ωB97X-D3(BJ) predicts that gaseous Zr(GeH3)(NMe2)3⁺ (doublet, cation of: tris(dimethylamido)(germyl)zirconium) has a stockholder (Hirshfeld) charge on Zr of 0.69 e, a Hirshfeld charge on the germyl ligand of 0.15 e, a Hirshfeld fragment charge of each dimethylamide ligand of 0.05 e, a Hirshfeld spin population ρ$_{spin}$(Zr) of 0.19, a Hirshfeld spin population on the germyl ligand of 0.40 and a Hirshfeld spin on each dimethylamide ligand of 0.13.

RPBE predicts that Mg diffusion along the coincident-site Cu(111)/SiO$_2$(0001) heterointerface (O-terminated α-quartz SiO$_2$) (4:1 surface unit cells, twist angle 0°, in-plane strain in SiO$_2$ of 2.8% and 2.8%) (remark: the same calculation in r2SCAN missed its lab check; an idealized interface; the defect probably lies lower away from the interface; may depend on the cell's width) has a Q along [1$\bar{2}$1] (formation + migration) of 2.07 eV, a change in diffusion activation energy from bulk to boundary (direction of lowest activation energy) of -0.09 eV and a Q$_{gb}$,min − Q$_{bulk}$ + E$_{seg}$ of -2.75 eV.

r2SCAN-D4/SMD//B3LYP-D4 gives the aqueous-phase hydrolysis of the Si-O linkage by H$_3$O⁺ in the Si(OH)$_2$F-OSi(OH)$_3$ cluster representing SiO$_2$ (extra explicit waters: 4, etchant: 1 M, mechanism: associative) (remark: this method missed its lab check; in ωB97M-V/SMD it lies below a neighboring minimum, so is no barrier from that side; probably too high, as the hydronium must stay beside the bond) a Gibbs free energy of the second transition state (H transfer) relative to the separated reactants at 25 °C of 41.2 kJ/mol.

HSE06 ΔSCF on r2SCAN geometries predicts that an In atom (with a share of the trapped electrons; neighbours O at 2.08, 2.09 and 2.15 Å; nearest metal In at 2.66 Å; 3.97 Å from the defect) at interstitial H (charge -1; as a hydroxyl; nearest metals Zn at 2.4 Å, Zn at 2.5 Å, In at 2.9 Å, Zn at 3.0 Å and In at 3.1 Å) in a-InZnO (In:Zn = 1:2) (remark: not checked against measurements; a learned potential made the glass; it may ionize in a larger cell; metals trap two of the electrons, and in HSE06 such forms are almost never as stable as charge +1; includes a lasting rearrangement of the glass; without the cell's charged background, about 0.2 eV higher per unit of positive charge) has an In 3d XPS binding energy shift vs. the mean over In atoms in the defect-free film of -0.14 eV.

optB88-vdW//rev-vdW-DF2 predicts that CH$_3$CH$_2$OH(ads) → CH$_3$CH$_2$O(ads) + H(ads) on Ru(0001) at a PF$_3$ precoverage of 2.9 nm⁻² (A = 1.02 nm²) (remark: not checked against measurements) has a reaction energy with each species adsorbed separately of -0.55 eV.

BEEF-vdW on rev-vdW-DF2 geometries predicts that an ordered monolayer of the amine C12H27N (R-NH2 → RNH2*, R = dodecyl) on bare w-ZnO(10$\bar{1}$0) (packing density 2.98 molecules/nm², 1 per supercell) (remark: this kind of calculation missed its lab check; such changes were mostly too negative) has a change in work function after coating, taken as the vacuum-level step with band bending neglected of -2.02 eV.

r2SCAN+rVV10 gives a (111)-stacked superlattice of MgO and ZnO, both in the sodium chloride structure ((m, n) = (2, 1) cation layers, stress σ = 0, space group P$\bar{3}$m1) (remark: not checked against measurements) an average Mg–ligand bond length of 2.094 Å, a minimum first-shell bond length R$_{min}$ of Mg of 2.086 Å, a Mg-site ECoN of 6, a maximum displacement d$_{max}$ of Mg from its ideal site of 0.01 Å, an average Zn–ligand bond length of 2.130 Å and a minimum first-shell bond length R$_{min}$ of Zn of 2.130 Å.

rev-vdW-DF2 on r2SCAN+rVV10 geometries gives the reaction Ge-S + HBr → Ge-Br + H-S of one molecule with one Ge-S bond in vitreous GeS$_2$ (site selected as typical, Ge–S distance 2.27 Å, first shell of 4 S for the attacked Ge and 2 Ge for the leaving S, Ge–S–Ge = 82°) (remark: not checked against measurements; a learned potential made the glass) a reactant complex energy with respect to the isolated molecule and the empty glass of -0.34 eV.

DD-PBE0 on HSE06 geometries predicts that a complex of aluminum at the gallium position and lithium at the gallium position in hexagonal GaN (charge -1, spin 1/2, about C1 symmetry, nucleus: Ga with 4 N at 1.93 to 1.96 Å, 1.94 Å from the atom with the most spin, the higher in isotropic coupling's size of 2 such) (remark: the isotropic part lacks core polarization) has a Fermi contact term for ⁶⁹Ga of -88.6 MHz and a ⁶⁹Ga anisotropic hyperfine parameter b (A∥ = a + 2b) of 0.57 MHz.

HSE06 predicts that a complex of carbon at the silicon position and carbon at the silicon position in beta-Si$_3$N$_4$ (global-minimum configuration found for each charge state) (remark: the pair may not be bound; the supercell may bias an open shell's anisotropy; not checked against measurements) has a (+1/0) charge transition level above the VBM at -1.5% hydrostatic volume change of 1.470 eV, a (+1/0) charge transition level above the VBM at +1.5% hydrostatic volume change of 1.209 eV, a (+1/0) charge transition level above the VBM at -2% biaxial strain in the (001) plane of 1.333 eV, a (+1/0) charge transition level above the VBM at +2% biaxial strain in the (001) plane of 1.316 eV, a defect level E(+1/0) − E$_v$ in the most stable orientation, uniaxially stressed along [100] to -1% strain of 1.387 eV and a defect level E(+1/0) − E$_v$ in the most stable orientation, uniaxially stressed along [100] to +1% strain of 1.406 eV.

rev-vdW-DF2 predicts that AlH/Ni$_2$Al$_3$(10$\bar{1}$1) (Al-terminated) (remark: this method missed its lab check) has an E$_f$ relative to Al(s) and H$_2$(g) of -0.29 eV.

RPBE ΔSCF on r2SCAN+rVV10 geometries predicts that an N atom (bonded to 2 H and C) of intact adsorbed aniline on clean Pt(111) (coverage = 0.94/nm2) (remark: not checked against measurements) has a core-level N 1s binding-energy shift (relative to N bonded to 2 H and C in gaseous aniline, after adding the adsorbate-free surface's work function) of -0.37 eV.

r2SCAN+rVV10 gives a Cl atom (bonded to Si and Co of the surface; one of 2 alike) of intact adsorbed SnCl4 on clean CoSi$_2$(111) with the surface stacking sequence Si/Co/Si (coverage = 0.91/nm2) (remark: partly dissociated, with a bond stretched by over 18%; at best metastable, as a reacted form is lower) a Cl–Si(surf) bond length of 2.27 Å, a Cl–Co(surf) bond length of 2.47 Å and a perpendicular height above the outermost heavy atom of the adsorbate-free substrate of 1.8 Å.

HSE06 gives an O vacancy near the interface of HfO$_2$/SiO$_2$ on Si(110) (0.4 Å into the amorphous SiO2 from interface 3, the second interface of SiO2 with HfO2, total charge 0, reaction: Si-Si + H2 → Si-H + H-Si) (remark: one path at one site in one model; not checked against measurements) an apparent activation energy relative to the separated neutral site and gas-phase H$_2$ of 2.68 eV and a formation energy of the final state from the neutral site and gas-phase H$_2$ of 0.14 eV.

rev-vdW-DF2 gives the band of the Sn-H stretch of SnH bonded to three Si (one mode per cell) at the reacting site after the step AsH3(g) → AsH2* + H* (at the two atoms of one dimer (bare Si and bare Sn)) on adsorbate-free Si(001)-(2x1) (simulation cell of 2.4 nm²) (remark: not checked against measurements; the product may have lower forms) an IR intensity per cell with the field normal to the surface of 32 km/mol.

HSE06 on r2SCAN geometries gives an O atom (bonded to 2 In and 1 Ga; 3.75 Å from the defect) at an O vacancy (charge +2; the missing O was bonded to 3 In and 1 Ga; nearest metals In at 2.1 Å, Ga at 2.2 Å, In at 2.3 Å, In at 2.6 Å and Ga at 3.4 Å) in amorphous In-Ga oxide (In:Ga = 1:1) (remark: such values missed their lab check; a learned potential made the glass) a ¹⁷O quadrupolar coupling constant C_Q of 4.70 MHz.

ωB97X-D3(BJ) predicts that the product complex of the gas-phase abstraction MoH2Cp2 + F → MoHCp2 + HF (doublet spin state) has a Mo–H separation for the bond that undergoes scission in the reaction of 2.52 Å, a Mayer bond order for the molybdenum–hydrogen bond that undergoes cleavage in the reaction of 0.07, a r(F–H) for the bond made in the reaction of 0.96 Å and a F-H MBO (bond formed on reaction) of 0.89.

ωB97M-V/C-PCM//B3LYP-D4 predicts that the attack of HF$_2$⁻, accompanied by NH$_4$⁺, that cleaves the Zr–O bond of Zr(OH)$_3$-OZr(OH)$_3$ (a molecular model of ZrO$_2$) in water (1 M pre-complexed etchant, +3 explicit H2O, new metal-ligand bond forms first) (remark: this method missed its lab check; includes the metal's uptake of water; the metal may hold too few waters; forms with a further bridge, which can be much lower, were left out) has a ΔG$_{PC}$ relative to isolated reactants (T = 25 °C) of -185.2 kJ/mol.

r2SCAN+rVV10 predicts that the BH$_3$/cubic TaN(100) adsorption system (bare surface, distorted) (associative (non-dissociative) adsorption at 0.65 nm⁻²) (remark: the thin slab distorts; the surface is metastable, as it has a lower form) has a shortest adsorbate–surface B–Ta distance of 2.57 Å, a shortest adsorbate–surface H–Ta distance of 2.01 Å, a shortest adsorbate–surface B–N distance of 1.50 Å and a largest adsorption-induced change in B-H bond length of 0.122 Å.

r2SCAN + harmonic transition-state theory predicts that an unsaturated bond on a Ge atom bonded to three other Ge atoms, close to the interface of HfO$_2$ on Ge(001) (0.7 Å into the Ge from interface 2, the lower (001) face of Ge against HfO2, total charge 0, reaction: Ge-H + HF → Ge-F + H2) (remark: one path at one site in one model; an end point may not be fully relaxed; more than one step, with one saddle converged; HSE06 and r2SCAN have different tops; only H's modes are counted; no tunnelling; not checked against measurements) has a k$_H$/k$_D$ for the reverse reaction at 125 °C of 1.8 and a k$_H$/k$_D$ for the reverse reaction at 400 °C of 1.8.

rev-vdW-DF2 gives a single Ga-for-Ti substitution 0.2 Å under the mixed Si–Ti termination of Ti$_5$Si$_3$(0001) a h_Ga above the clean-surface top atomic plane of -0.25 Å, an off-center displacement of Ga of 0.33 Å, a shortest Ga–Si distance of 2.68 Å, a shortest Ga–Ti distance of 2.80 Å, a net charge on gallium (Bader partitioning) of -0.31 e and a largest shift in a host atom's position of 0.27 Å.

HSE06 gives aluminum at the magnesium position in magnesium zinc selenide MgZnSe$_2$ (P$\bar{4}$m2) (alloy with an ordered atomic arrangement) (remark: this method missed its lab check) a highest stable charge state of 1 e and a minimum stable charge q$_{min}$ of 0.00 e.

r2SCAN-D4//ωB97X-D3(BJ) gives the reactant complex of the gas-phase protolysis Ta((CH3)3CN)(N(CH3)2)3 + HCOOH → Ta((CH3)3CN)(N(CH3)2)2(HCOO) + HN(CH3)2 (in the singlet electronic state) (remark: not checked against measurements) an enthalpy relative to the separated reactants at 298 K of -49.5 kJ/mol.

r2SCAN on HSE06 geometries gives vanadium at the aluminum position in wurtzite AlN (P6$_3$mc) (charge +1, spin 1/2, about Cs symmetry, nucleus: Al with 4 N at 1.87 to 1.93 Å, 3.07 Å from the atom with the most spin, mean of 2 alike) (remark: sensitive to the k-mesh; the isotropic part lacks core polarization) a ²⁷Al isotropic hyperfine coupling constant of 16.9 MHz and a ²⁷Al anisotropic hyperfine constant b (A∥ = a + 2b) of 1.28 MHz.

PBEsol ΔSCF on r2SCAN+rVV10 geometries gives a C atom (bonded to 2 C and N, and to Cu of the surface) of intact adsorbed aniline on bare Cu(100) (coverage 0.99 per nm²) (remark: its lab check passed, but had no case like this) a C 1s binding energy (referenced to the Fermi level, calibrated to one measured line) of 285.85 eV.

HSE06 predicts that a complex of gallium at the silicon position and germanium at the silicon position in alpha-quartz SiO$_2$ (charge +1, spin 1, about C1 symmetry, nucleus: O with 1 Ge at 1.83 Å and 1 Ga at 1.95 Å, with the most spin) has a ¹⁷O principal hyperfine coupling constant (smallest in magnitude) of 41.1 MHz, a ¹⁷O A-tensor eigenvalue of intermediate magnitude of 42.9 MHz, a ¹⁷O A-tensor eigenvalue of largest magnitude of -157 MHz and a core-polarisation term of the isotropic ¹⁷O HFCC of 56.4 MHz.

r2SCAN+rVV10 predicts that a loss peak (mostly the O-H stretch of hydrogen-bonded OH bonded to Ga and In) in the infrared difference spectrum (after less before, reacting groups only, field normal to the surface, 20 cm-1 line width) of the step O-H* + O-AlCl2* → (O)2AlCl* + HCl (earlier: AlCl3 monomer binds at O-H and loses Cl as HCl) on a-InGaZnO$_4$ surface at a coverage of 6.9 OH/nm² (simulation cell of 1.2 nm²) (remark: such values missed their lab check in r2SCAN+rVV10; one small patch, and a learned potential made the glass; other bonds also changed, which the equation doesn't show; the product may have lower forms) has a harmonic wavenumber of 3340 cm⁻¹.

harmonic transition-state theory on optB88-vdW//rev-vdW-DF2 gives the reaction Al(C2H5)3* → Al(C2H5)2* + C2H5* on Al-terminated γ-TiAl(110) precovered with 2.9 CH3CH(CH3)O per nm² (A = 1.37 nm²) (remark: the same calculation in rev-vdW-DF2 missed its lab check on clean surfaces' barriers; the saddle has no imaginary mode on a rigid slab; any barrier to entering the layer is left out; may be too fast, as any rise to the separated fragments isn't counted) a base-10 logarithm of the reaction probability per incident gas molecule at 300 °C, if not blocked by the layer of 0.0.

PBEsol on HSE06 geometries gives a complex of zinc at the indium position and zinc at the indium position in bixbyite In$_2$O$_3$ (charge -1, spin 1/2, on the In site with 6 O at a mean 2.18 Å and the In site with 6 O at a mean 2.19 Å, about C1 symmetry, nucleus: In with 6 O at 2.15 to 2.26 Å, 4.06 Å from the atom with the most spin) (remark: this charge is never the stable one; the isotropic part lacks core polarization) an isotropic hyperfine coupling constant a$_{iso}$ for ¹¹⁵In of -44.5 MHz and an axial hyperfine parameter b for indium-115 (with A∥ = a + 2b) of 0.62 MHz.

r2SCAN gives interstitial indium (In$_{\mathrm{i}}$) diffusion in molybdenum nitride Mo$_2$N (I4$_1$/amd) a net atomic charge of In from Bader analysis, lowest-energy state of -0.12 e, a magnetic moment of In in the lowest-energy state of 0 Bohr magnetons, a defect-induced volume change upon relaxation, lowest-energy state of 24.1 Å³, a minimum In-Mo distance in the ground state of 2.46 Å and a minimum In-N distance in the ground state of 2.84 Å.

HSE06 predicts that aluminum at the germanium position in α-quartz GeO$_2$ (P3$_1$21) (charge 0, spin 1/2, about C1 symmetry, nucleus: O with 1 Al at 1.70 Å and 1 Ge at 1.71 Å, 2.77 Å from the atom with the most spin) (remark: HSE06, which gave the structure, may spread the hole too far) has a ¹⁷O principal hyperfine coupling constant (smallest in magnitude) of 4.95 MHz, a ¹⁷O A-tensor eigenvalue of intermediate magnitude of 5.15 MHz, a ¹⁷O A-tensor eigenvalue of largest magnitude of -14.9 MHz and a core-polarisation term of the isotropic ¹⁷O HFCC of 5.46 MHz.

detailed balance with unit sticking on optB88-vdW//rev-vdW-DF2 gives Al(CH$_3$)$_2$Cl/NiAl(100) (Al-terminated) (remark: the same calculation in rev-vdW-DF2 missed its lab check on binding energies) a log10 k$_{des}$ (s⁻¹) at 200 °C of -3.0, a log10 k$_{des}$ (s⁻¹) at 300 °C of 0.6 and a log10 k$_{des}$ (s⁻¹) at 400 °C of 3.1.